Calculated properties

[r2SCAN+rVV10] Si(110)-H surface, reaction SiHCl(g) + H* → SiH2Cl* (insertion in a surface bond) at a surface Si atom, 1.25 nm² cell: zero-point correction to E_a from the adsorbed state = -0.02 eV, zero-point correction to E_TS, with the separated reactants as the zero of energy = 0.03 eV, change in the pre-reaction adsorption energy on including ZPE = 0.06 eV, change in zero-point energy from the separated reactants to the product = 0.12 eV
[r2SCAN+rVV10] H-covered Si(001)-2×1, reaction GeH3SiH3(g) + H* → GeH3* + SiH4(g) (exchange with a surface group; the molecule's Ge atom gives one of its own H atoms to the leaving group, and takes the surface's) at a surface Ge atom next to Ge, 2.36 nm² cell: ΔE_ZPE for the forward barrier from the adsorbed state = -0.07 eV, ΔZPE‡ relative to the separated reactants = -0.04 eV, vibrational zero-point contribution to the adsorption energy ΔE_ads in the pre-reaction complex = 0.03 eV, ΔE_ZPE of reaction, separated products minus separated reactants = -0.01 eV
[r2SCAN+rVV10] α-quartz SiO2(0001) with 9.7 F per nm², etch step (*O)SiF3 + HF(g) → *OH + SiF4(g) (HF breaking the last Si-O back bond; once the site has reacted with 1 HF), 1.44 nm² cell: ZPE(TS) − ZPE(adsorbed reactant) = -0.05 eV, ZPE correction to E_TS (referenced to the separated reactants) = 0.01 eV, ZPE(adsorbed reactant state) − ZPE(separated reactants) = 0.06 eV, zero-point vibrational energy (ZPVE) correction to the reaction energy, with reactants and products at infinite separation = 0.07 eV